First-principles data

- one Cu adatom at the A step of Pd(111), the step with a square microfacet: transition-state theory on PBEsol (remark: the same calculation in r2SCAN+rVV10 missed its lab check on barriers) terrace diffusion hop rate per path at 25 °C 1.7e+10 s⁻¹, terrace diffusion hop rate per path at 100 °C 4.5e+10 s⁻¹
- a single Fe adatom at an A step (with a square microfacet) of Os(0001): transition-state theory on RPBE with r2SCAN+rVV10's prefactor (remark: the same calculation in r2SCAN+rVV10 missed its lab check on barriers) terrace diffusion hop rate per path at 25 °C 2.9e+07 s⁻¹, terrace diffusion hop rate per path at 100 °C 2.9e+08 s⁻¹, terrace diffusion hop rate per path at 250 °C 4.1e+09 s⁻¹, terrace diffusion hop rate per path at 400 °C 1.8e+10 s⁻¹
- isolated Nb(ads) at step B (triangular microfacet) of Au(111): transition-state theory on PBEsol with r2SCAN+rVV10's prefactor (remark: the same calculation in r2SCAN+rVV10 missed its lab check on barriers; only a scale, as the barrier is under 3 kT) terrace diffusion hop rate per path at 400 °C 1.9e+11 s⁻¹
- isolated Au(ads) at step B (triangular microfacet) of Ru(0001): transition-state theory on r2SCAN+rVV10 with PBEsol's prefactor (remark: this method missed its lab check on barriers; the program warned about an electronic state; the slab's magnetism may be an artefact) terrace diffusion hop rate per path at 25 °C 9.2e+09 s⁻¹, terrace diffusion hop rate per path at 100 °C 2.4e+10 s⁻¹